With r2SCAN ΔSCF on r2SCAN+rVV10 geometries, we obtain for a C atom (bonded to H and 2 C, and to Ru of the surface; one of 2 alike) of intact adsorbed Pt(MeCp)Me3 on Ru(0001)-(2×2) with 0.25 ML of O in hcp sites (coverage 0.99 × 10¹⁴ cm⁻²) (remark: not checked against measurements; partly dissociated, with a bond stretched by over 18%) a core-level C 1s binding-energy shift (relative to C bonded to H, 2 C and Pt in gaseous Pt(MeCp)Me3, a mean over 2 such atoms, after adding the adsorbate-free surface's work function) of -1.52 eV, an initial-state part of the C 1s shift (relative to C bonded to H, 2 C and Pt in gaseous Pt(MeCp)Me3, a mean over 2 such atoms, after adding the adsorbate-free surface's work function) of 0.88 eV and a final-state (screening) part of the C 1s shift (relative to C bonded to H, 2 C and Pt in gaseous Pt(MeCp)Me3, a mean over 2 such atoms, after adding the adsorbate-free surface's work function) of -2.40 eV.
Calculations on interstitial B diffusion in WC (tungsten carbide) in #187 (in-plane (001) diffusion, fastest direction, B kicking C out of its site) with r2SCAN + harmonic transition-state theory (remark: not checked against measurements; a lower path may have been missed) yield a log10 of the diffusion coefficient in m²/s at 100 °C of -67.1, a log10 of the diffusion coefficient in m²/s at 400 °C of -39.9, a log10 of the diffusion coefficient in m²/s at 800 °C of -27.2, an apparent activation energy of the diffusion coefficient at 400 °C of 4.53 eV and a log10 of the diffusion pre-exponential factor D$_0$ (m²/s) at 400 °C of -6.0.
Calculations on Sn$_{Hf}$–Cu$_{i}$ in monoclinic hafnia in #14 (lowest-energy configuration for each charge state) with HSE06 (remark: not checked against measurements) yield a trace of the relaxation volume tensor for q = +2, E$_F$ at the VBM of 7.1 Å3 and a relaxation volume (charge state +2, electron reservoir at the CBM) of 7.3 Å3.
With r2SCAN ΔSCF on HSE06 geometries, we obtain for a Si atom (bonded to 1 O at 1.62 Å, 2 N at 1.70 to 1.78 Å and 1 Cl at 2.07 Å; bonded to the added Cl; 4.1 Å into the amorphous Si4O5N2 from the interface) at a Si dangling bond (backed by two N and one O) with added Cl (charge 0; 4.2 Å into the amorphous Si4O5N2 from the interface) in a stack of Si$_4$O$_5$N$_2$/Si(001) interface (remark: atoms' shifts narrowly missed their lab check; one small model of the interface; the frozen core made Si's shifts 12% too large in test molecules; includes this model's interface dipole) a Si 2p XPS chemical shift from the mean binding energy inside the defect-free silicon of 3.83 eV.
With PBEsol, we obtain for the band of the C-C stretch of CH3 bonded to C (one mode per cell) at the reacting site after the step Hf-O-H* + ZnEt2 → Hf-O-ZnEt* + C2H6 (earlier: HfCl4 binds at O-H and loses Cl as HCl, then H2O replaces the grafted group's Cl with OH, releasing HCl (three times)) on α-cristobalite SiO$_2$(101) with a single-silanol density of 4.9 nm⁻² (cell covering 1.6 square nanometres) (remark: not checked against measurements; another conformer than in r2SCAN+rVV10; the product may have lower forms) an infrared intensity per cell for polarization perpendicular to the surface of 30 km/mol.
With a mean-field microkinetic model on RPBE//rev-vdW-DF2 (worse than guessing on published processes), we obtain for thermal ALD of copper on Cu(111) from Cu(acac)(P(CH$_3$)$_3$) then NH$_3$ (doses: 10 Pa for 2 s then 100 Pa for 10 s, with 5 s purges, acac: acetylacetonate) (remark: this model missed its lab check; the model has no sink for the precursor's carbon, so any that stays limits growth; no growth of Cu; that may be false, as this functional puts deposition too far uphill) a net Cu gain per ALD cycle at a substrate temperature of 100 °C of 0.00 atoms/nm², a net Cu gain per ALD cycle at a substrate temperature of 200 °C of 0.00 atoms/nm², a net Cu gain per ALD cycle at a substrate temperature of 300 °C of 0.00 atoms/nm² and a net Cu gain per ALD cycle at a substrate temperature of 400 °C of 0.00 atoms/nm².
With r2SCAN, we obtain for a Ga atom (bonded to 5 O; to 4 O without the defect; 3.40 Å from the defect) at an O vacancy (charge +2; the missing O was bonded to 2 Ga and 1 Zn; nearest metals Zn at 2.2 Å, Ga at 2.9 Å, Ga at 3.4 Å, Ga at 3.4 Å and Zn at 3.4 Å) in amorphous gallium-zinc oxide (2:1 Ga:Zn) (remark: not checked against measurements; a learned potential made the glass; includes a lasting rearrangement of the glass; without the cell's charged background, about 0.2 eV higher per unit of positive charge; with the core hole its sign may differ) an initial-state gallium 1s core-electron binding energy minus its mean value in the film without defects of -0.12 eV and a change in the atom's initial-state Ga 1s binding energy on introducing the defect of -0.27 eV.
With HSE06//r2SCAN+rVV10, we obtain for the removal of one surface atom as GaF3(g) on rearranged form of fluorinated β-Ga2O3(010), with terminal F and bridging F, after replacing 0.7 O per nm² by 2 F each (1.37 nm² cell) (remark: not checked against measurements; a rebuilt layer, which a real surface needn't reach; an upper bound) an E$_{removal}$ (easiest site found, any ligands from the surface) of 3.67 eV.
Calculations on the band of the symmetric C-H stretch of CH3 bonded to Al and Ir (one mode per cell) at the reacting site before the step Cl* + AlMe2* → AlMe2Cl (earlier: AlMe2Cl monomer dissociates at its bond to Cl) on Ir(111) with no preadsorbed species (cell covering 1.0 square nanometres) with PBEsol yield an average length of the bonds undergoing the stretching vibration of 1.111 Å.
With HSE06, we obtain for an adatom of Ni on free-standing monolayer GeS (puckered) (remark: the same atoms are lower as another defect; such values missed their lab check) a donor level (1+/0) above E$_v$ of 1.06 eV, a donor level (1+/0) below E$_c$ of 1.40 eV, an ε(+1/0) − E$_{vac}$ of -4.54 eV, an acceptor level (0/1-) above E$_v$ of 1.61 eV, an acceptor level (0/1-) below E$_c$ of 0.85 eV and an ε(0/-1) − E$_{vac}$ of -3.98 eV.
Calculations on C on O's site with added F near the interface of amorphous Al2O3 on amorphous InGaZnO4 (2.8 Å into the amorphous InGaZnO4 from interface 1) with r2SCAN (remark: one site in one model; shallow levels aren't counted; includes a wider rearrangement of the stack) yield a charge state stable throughout the band gap of amorphous InGaZnO$_4$ of 5 e.
With PBEsol with a finer k-mesh on r2SCAN+rVV10 geometries, we obtain for a zero-bias MIM junction of FE HfO$_2$(001) (Pca2_1) with W(110) on both sides (8 cation planes thick, bcc W strained to fit the film, abrupt single-domain model, polarization counted from cubic fluorite, with 1 O removed for each outermost cation at its top interface, at the bottom electrode) (remark: the same calculation in r2SCAN+rVV10 missed its lab check; includes any change in the interface's bonding) an electron barrier with polarization pointing away from the electrode minus that with it pointing toward the electrode of -0.66 eV.
With r2SCAN, we obtain for an O atom (bonded to 3 In at 2.03 to 2.24 Å) in amorphous phase of In-Ga-Zn-O with 5:1:6 cation stoichiometry (quenched, defect-free, sample ID 6) (remark: such values missed their lab check; a learned potential made the glass) a nuclear quadrupole coupling constant C_Q of ¹⁷O of 4.59 MHz and an EFG asymmetry parameter η of 0.42.
Calculations on the product complex of the gas-phase abstraction SiH3N(CH3)2 + F → SiH2N(CH3)2 + HF (doublet) with ωB97M-V//ωB97X-D3(BJ) (remark: not checked against measurements) yield a H(298 K) − ΣH(free reactants, 298 K) of -216.4 kJ mol⁻¹.
With rev-vdW-DF2//r2SCAN+rVV10, we obtain for the reaction InCH3(g) + NH2* → NH(InH(CH3))* (insertion in a surface bond) at a surface Al atom on otherwise H-covered AlN(0001) (H on three top atoms in four, a neighbouring Al bears H, 1.00 nm² cell) (remark: not checked against measurements; the surface rearranged as it relaxed) an adsorption energy prior to reaction, negative for binding of -2.22 eV and a reaction energy ΔE, separated reactants → product of -1.10 eV.
Calculations on the reaction Ru(acac)2(CO)2* → Ru(acac)2(CO)* + CO* on Al-terminated RuAl(100) precovered with 2.5 CH3 per nm² (1.61 nm² cell, acac: acetylacetonate) with RPBE//rev-vdW-DF2 (remark: the clean surface was searched harder than the layer; it binds differently on the clean surface) yield a ΔE$_{TS}$ relative to the clean surface (gas-phase reference for both) of -0.91 eV.
With ωB97M-V with measured sublimation enthalpies, we obtain for the reaction RhCp(CO)2(g) + 29/2 O3(g) → Rh(s) + 7 CO2(g) + 29/2 O2(g) + 5/2 H2O(g) (remark: this method missed its lab check) a heat of reaction at 298 K (ΔH) of -60.40 eV.
With HSE06, we obtain for an O-vacancy defect near the HfO$_2$(100) (orthorhombic)/Al$_2$O$_3$ (amorphous) interface (5.8 Å inside o-HfO$_2$ from interface #2, site with 3 Hf neighbours) (remark: one site in one model; this method missed its lab check) a vertical +1 → 0 transition level above the valence band maximum of orthorhombic HfO$_2$ of 5.15 eV, a reorganization energy in the final charge state, q = +1 → 0 of 1.01 eV, a vertical 0 → +1 transition level above the valence band maximum of orthorhombic HfO$_2$ of 3.06 eV, a reorganization energy in the final charge state, q = 0 → +1 of 1.08 eV and a mass-weighted atomic displacement on charge capture or emission, ΔQ (+1/0) of 3.7 amu^½ Å.
Calculations on gaseous InCl3(NH3) (name: amminetrichloroindium) with binary-encounter-Bethe (BEB) theory on Hartree-Fock orbitals with an ωB97M-V threshold (remark: this method missed its lab check) yield a peak electron-impact total ionization cross section (TICS) of 15.9 Å².
Calculations on S on O's site in HfZrO4 in Pc (polar orthorhombic phase, Hf and Zr in alternate (001) planes, charge -1, spin 1/2, on the O site with 1 Hf and 2 Zr at a mean 2.11 Å, about C1 symmetry, nucleus: O with 2 Zr at 2.01 to 2.28 Å and 1 Hf at 2.07 Å, 2.28 Å from the atom with the most spin) with HSE06 yield an isotropic hyperfine parameter a for ¹⁷O of -4.69 MHz, an anisotropic ¹⁷O hyperfine coupling constant b (A∥ = a + 2b) of -2.24 MHz, a ¹⁷O C$_Q$ of 2.23 MHz, an EFG asymmetry parameter η of 0.30, a ∫(ρ↑ − ρ↓) dV over the atom's Voronoi cell of 0.049 electrons and an integrated p spin density inside the atomic PAW sphere of 0.003 electrons.
With PBEsol ΔSCF on r2SCAN+rVV10 geometries, we obtain for a C atom (in C5H7O2; bonded to 3 H and C; one of 2 alike) of reacted acetylacetone (enol) (split into C5H7O2 (on C) and H (on C)) on diamond(100)-2×1, clean, symmetric-dimer model (coverage 0.99 × 10¹⁴ cm⁻²) (remark: other products may be lower) an E$_B$(C 1s) (adsorbate-free surface E$_{vac}$ = 0, calibrated to one experimental line) of 290.09 eV and a carbon 1s core-electron binding energy shift (ΔCEBE) from the same level in the substrate of -0.97 eV.
Calculations on the Sr$_{Ga}$ defect in CuAu-I Ga$_{0.5}$Al$_{0.5}$As (chemically ordered alloy) with HSE06 (remark: a lower state may be missing; a further charge may be stable; not checked against measurements) yield a max. stable charge state q of 1 e and a lowest thermodynamically stable charge state of -1 e.
Calculations on a Ga atom (bonded to 5 O; 4.00 Å from the defect) at an O vacancy (charge +2; the missing O was bonded to 2 In and 1 Ga; nearest metals In at 2.2 Å, In at 2.2 Å, Ga at 2.9 Å, In at 3.1 Å and Ga at 3.2 Å) in amorphous In-Ga oxide (In:Ga = 2:1) with HSE06 on r2SCAN geometries (remark: such values missed their lab check; a learned potential made the glass) yield a C_Q(⁷¹Ga) of -21.4 MHz.
With r2SCAN, we obtain for the F-43m phase of AlSb with Cd-for-Al substitution at 6.25% of the Al positions (doping level 1.1×10²¹ cm⁻³) (periodic dopant array, charge state q = 0, cell fixed to the undoped r2SCAN+rVV10 lattice, no SOC) (remark: not checked against measurements) an E$_c$(L) − E$_{CBM}$ in the undoped host of 0.229 eV, a doping-induced change in the conduction valley offset E$_L$ − E$_c$ of 0.023 eV, a conduction band energy at the Γ point with respect to the CBM in the pristine host of 0.626 eV and a doping-induced shift of the Γ valley relative to the conduction band edge of 0.006 eV.